1. NaLiAu2Br4 (P2/m): DFT (PBEsol) energy of mixing from LiAuBr2 and NaAuBr2 in the R-3m structure 7.592 meV/atom